DFT results

## TiSiC2 (space group R3m), neutral interstitial oxygen atom (O_i), 28-atom cell, from the pure elements
LDA results
remark: doubtful: it includes the strain energy of another functional's geometry
formation energy: -2.0 eV

## WGeSi (space group P4/mmm)
SCAN results
remark: doubtful: it includes the strain energy of another functional's geometry
formation energy: -0.1 eV/atom